Calculated properties

At the MACE-MPA-0+D3(BJ) (machine-learned potential) level, SnS₂ (stannic sulfide) in I-42d shows an atomic volume of 26 A^3/atom.

At the GGA-PBE level, Cr1 N2 W1 in P-3m1 (remark: doubtful) shows a formation energy per atom of -0.3 eV/atom.

At the GGA-PBE level, C1 Ge5 in I-4m2 shows a formation energy per atom of 0.4 eV/atom.

At the vdW-DF-C09 level, NbAs₂ (niobium diarsenide) in I4/mmm shows a formation energy per atom of -0.4 eV/atom.

According to GGA-PBE, Lu1 O3 Y1 in P3m1 (under biaxial strain of -1% in the (11-20) plane) has a strain energy of 1.771 meV per atom and an average in-plane normal stress (+ tensile, − compressive) of -2.004 GPa.

According to GGA-PBE, Co1 Nb1 Pb1 in F-43m (under biaxial strain of +3% in the (110) plane) (remark: without LO-TO splitting) has a highest-frequency Γ mode without LO–TO splitting of 214 cm⁻¹.

According to GGA-PBEsol, Al1 Ga1 N2 in P3m1 (uniaxial [1-100] strain of -0.5%) has an average Poisson strain of 0.124 %.

At the HSE06@PBE level, Mo1 Se2 Te2 W1 in P3m1 (under biaxial strain of +0.75% in the (0001) plane) shows a computed E_gap of 0.9 eV.

According to GGA-PBE, Cd2 S2 Se1 Zn1 in P3m1 (under biaxial strain of +1.5% in the (0001) plane) has an electron effective mass m* of 0.11 m_e.

According to PET-MAD-S 1.6 (machine-learned potential), Cu4 P4 Sn1 in P-43m has an atomic volume of 18 A^3/atom.

At the GGA-PBE level, rutile ruthenia (remark: doubtful: it includes the strain energy of another functional's geometry) shows a formation energy per atom of -1.0 eV/atom. Experimentally, RuO2 (P42/mnm) has a formation enthalpy of -305 kJ/mol, or -1.054 eV/atom.

At the GGA-PBE level, Ge1 Si3 in Fmm2 (under biaxial strain of +2% in the (100) plane) shows a computed E_gap of 0.0 eV.

According to GFN1-xTB (tight binding), CuAu-ordered Ga₂PAs has a lowest zone-centre optic mode frequency (negative when imaginary) of 75.33 cm⁻¹.

According to r²SCAN, N1 Nb1 Ta1 in P4/nmm has a density of electronic states g(E) within roughly 0.2 eV on either side of the Fermi level of 0.525 states/eV per atom.

At the LDA level, R8 Si in R-3 (+2% biaxial strain in the (0001) plane) shows a strain energy of 8.863 meV per atom and an average in-plane normal stress (+ tensile, − compressive) of 3.945 GPa.

According to GGA-PBEsol, La2MnHfO6 in P4/mmm (at 6 GPa) has an atomic volume of 12 A^3/atom.

According to GGA-PBEsol, Ge1 Hf2 O8 Si1 in I-4 (under uniaxial strain of +3% in the [100] direction, other dimensions fixed) (remark: doubtful) has a strain energy of 11.21 meV per atom.

At the LDA level, monoclinic hafnium(IV) oxide in P2₁/c (remark: doubtful: it includes the strain energy of another functional's geometry) shows a formation energy per atom of -3.9 eV/atom. In experiments on HfO2 (P21/c), the formation enthalpy is -1144.7 kJ/mol (monoclinic, 298 K).

According to GGA-PBE, Ge2 S1 Se1 in R-3m has a K_0 of 61 GPa.

According to GGA-PBEsol, In1 Sc2 in P6₃/mmc (fixed Y₂In cell) has a density of electronic states g(E) within roughly 0.2 eV on either side of the Fermi level of 1.477 states/eV per atom.

At the PET-OMAD-S (machine-learned potential) level, Ga1 N5 Sc2 Y2 in R3m shows a lowest zone-centre optic mode frequency (negative when imaginary) of 78.93 cm⁻¹.

According to SevenNet-0 (machine-learned potential), F1 Nb1 S2 in Amm2 has an atomic volume of 25 A^3/atom.

According to LDA, K₂TiCl₆ (potassium hexachlorotitanate(IV)) in P2₁/c (fixed K₂SnCl₆ cell) (remark: doubtful) has an electron effective mass m* of 4.02 m_e.

According to GFN1-xTB (tight binding), Al1 Ga3 O6 in R32 (R32 ordering, 38% unlike pairs) has an atomic volume of 10 A^3/atom.

At the GGA-PBE level, a sheet of WSSe (-1% biaxial strain in its plane) shows a computed direct gap E_g,dir of 1.848 eV.

According to r²SCAN, a two-dimensional structure of Fe1 Mn1 P2 Te6 has a magnetic moment per atom of 0.5 Bohr magnetons per atom.

At the r²SCAN level, MnPdNi2 in R3m (remark: not the ground state) shows a magnetic moment per atom of 1.4 Bohr magnetons per atom.

According to GFN1-xTB (tight binding), InAl5PAs5 in Cm has a K_0 of 62 GPa.

According to GGA-PBE, Hf1 Si8 V3 in Amm2 (uniaxial [001] strain of +0.75%) has an atomic volume of 14 A^3/atom.

According to GGA-PBE, Ba2 O6 Ti1 Zr1 in Amm2 (under biaxial strain of +3% in the (001) plane) (remark: doubtful) has an orientationally averaged effective hole mass (harmonic average) of 1.323 m_e.

At the GGA-PBE level, Al1 As2 Ga1 In2 N2 in P2 shows an atomic volume of 19 A^3/atom.

According to PBEsol+U, Mg1 Se1 Te1 Zn1 in Pmm2 has an atomic volume of 27 A^3/atom.